{"formula": "orthorhombic Ba1 In2 Se4", "sg": "Fddd, No. 70", "xc": "r2SCAN+rVV10", "density [g/cm³]": 5.19, "energy above competing phases [meV/atom]": -35, "cohesive energy [eV/atom]": 3.87}
{"formula": "ilmenite-type CuVO3", "sg": "R-3, No. 148", "xc": "DFT-r2SCAN", "density [g/cm³]": 5.47, "energy above competing phases [meV/atom]": -6, "cohesive energy [eV/atom]": 5.32}
{"formula": "tetragonal ordered BaMg0.125Zn0.875AsF", "sg": "I-4m2, No. 119", "xc": "r2SCANh", "density [g/cm³]": 5.60, "energy above competing phases [meV/atom]": -1}
{"formula": "monoclinic Hf3 Te4", "sg": "C2/m, No. 12", "xc": "r2SCAN+rVV10", "density [g/cm³]": 9.44, "energy above competing phases [meV/atom]": 20, "cohesive energy [eV/atom]": 5.17, "states at Fermi level [per eV per atom]": 0.42}
{"formula": "alpha-Zr", "sg": "P63/mmc", "xc": "DFT-r2SCAN", "density [g/cm³]": 6.45, "cohesive energy [eV/atom]": 5.68, "states at Fermi level [per eV per atom]": 0.764, "experiment": "density = 6.49 g/cm³ (hexagonal), cohesive energy = 6.32 eV per atom (0 K)"}
{"formula": "ScHf", "sg": "P-6m2", "xc": "DFT-r2SCAN", "density [g/cm³]": 8.00, "energy above competing phases [meV/atom]": 39, "cohesive energy [eV/atom]": 5.16, "states at Fermi level [per eV per atom]": 1.12}
{"formula": "orthorhombic Ga4 La2 O9", "sg": "Pbam, No. 55", "xc": "DFT-r2SCAN", "density [g/cm³]": 5.88, "energy above competing phases [meV/atom]": 93, "cohesive energy [eV/atom]": 5.57}
{"formula": "Fe3Al2B2", "sg": "Cmmm", "case": "no spin", "xc": "DFT-r2SCAN", "density [g/cm³]": 6.07, "cohesive energy [eV/atom]": 4.97, "states at Fermi level [per eV per atom]": 0.76}
{"formula": "orthorhombic Ag6 Au1 Sn1", "sg": "Pmm2, No. 25", "xc": "r2SCAN+rVV10", "density [g/cm³]": 11.32, "energy above competing phases [meV/atom]": 13, "cohesive energy [eV/atom]": 3.31, "states at Fermi level [per eV per atom]": 0.26}
{"formula": "monoclinic Mo8 O1 W56", "sg": "Cm, No. 8", "case": "spin polarisation off", "xc": "DFT-r2SCAN", "density [g/cm³]": 17.95, "cohesive energy [eV/atom]": 7.59, "states at Fermi level [per eV per atom]": 0.389}
{"formula": "Rh3Te2", "sg": "Cmcm", "xc": "r2SCAN+rVV10", "density [g/cm³]": 10.51, "energy above competing phases [meV/atom]": 30, "cohesive energy [eV/atom]": 4.79, "states at Fermi level [per eV per atom]": 0.61}
{"formula": "tetragonal Ga2 Th1", "sg": "I4_1/amd, No. 141", "xc": "DFT-PBEsol", "density [g/cm³]": 9.54, "energy above competing phases [meV/atom]": -71, "states at Fermi level [per eV per atom]": 0.13}
{"formula": "monoclinic S4 Si1 Tl4", "sg": "Cc, No. 9", "xc": "r2SCAN+rVV10", "density [g/cm³]": 6.67, "energy above competing phases [meV/atom]": -26, "cohesive energy [eV/atom]": 3.57, "experiment": "S4 Si1 Tl4 (monoclinic): density = 6.59 g/cm³ (calculated from lattice parameters, X-ray)"}
{"formula": "monoclinic Al1 B1 Ba1 O4", "sg": "P2_1/c, No. 14", "xc": "DFT-r2SCAN", "density [g/cm³]": 3.87, "energy above competing phases [meV/atom]": 74, "cohesive energy [eV/atom]": 6.35}
{"formula": "monoclinic Ba(IO3)2·H2O", "sg": "C2/c, No. 15", "xc": "r2SCAN+rVV10", "density [g/cm³]": 4.82, "energy above competing phases [meV/atom]": -6, "cohesive energy [eV/atom]": 3.65, "experiment": "density = 4.657 g/cm³"}
{"formula": "rhombohedral Al8 Mg1 Pd6", "sg": "R-3, No. 148", "xc": "DFT-r2SCAN", "density [g/cm³]": 6.03, "energy above competing phases [meV/atom]": 17, "cohesive energy [eV/atom]": 4.45, "states at Fermi level [per eV per atom]": 0.24}